Calculated properties

With SG4, we obtain for Ga4NP3 (space group P-4m2) a mean atomic volume of 17.5 A^3/atom.
With HISS, we obtain for Au2AgZn (space group P4/mmm) a DOS near E_F (about ±0.2 eV) of 0.234 states/eV per atom and an average band velocity magnitude at E_F of 11.72 10⁵ m/s.
Calculations on ZnPt₃ (space group Fmmm) with r2SCAN+SOC yield a DOS near E_F (about ±0.4 eV) of 0.840 states/eV per atom.
With r2SCAN+D4, we obtain for AlNH₂ (space group Cm) a mean atomic volume of 9.7 A^3/atom.
In experiments on Ge0.6Si0.4 (alloy, amorphous), the optical gap is 1.53 eV (film, hydrogenated (about 10 at.% H), E04 gap (absorption 10^4 cm-1), photothermal deflection spectroscopy). Calculations on ordered Ge₀.₆Si₀.₄ (space group Imm2) with HISS yield a calculated VBM–CBM gap of 1.14 eV.
Calculations on ordered Ta₁.₅Nb₀.₅Ni (space group Fmm2) with HSE06 yield a calculated VBM–CBM gap of 0.00 eV.
With PBEsol, we obtain for IrSr₂H₅ (space group I4mm) (+3.6% [001] uniaxial strain, lateral dimensions fixed) a strain energy per atom of 4.297 meV atom⁻¹ and a uniaxial stress σ (positive in tension) of 3.195 GPa.
With PBEsol, we obtain for ordered Al₀.₂₅In₀.₇₅P₀.₅As₀.₂₅Sb₀.₂₅ (space group P1) ([010] axis strained uniaxially by +2%) a mean atomic volume of 26.9 A^3/atom.